Compound; Symmetry; Case; Method; Remark; Result
KSScTe; R3m, No. 160; -; MACE-MPA-0+D3(BJ) (machine-learned potential); -; volume 26.5 Å³/atom
β-quartz silica; -; -; SevenNet-l3i5 (machine-learned potential); -; energy relative to the C2/c structure 2.14 meV/atom
WMo3S8; P-6m2; -0.5% biaxial strain in the (0001) plane; GFN1-xTB (tight binding); doubtful: it relaxed to a cell whose proportions differ from the given one's by over 8%; volume 17.4 Å³/atom
MoN2Ti; P-6m2, No. 187; 6 GPa; DFT-PBE; without LO-TO splitting; top optical phonon 597 cm-1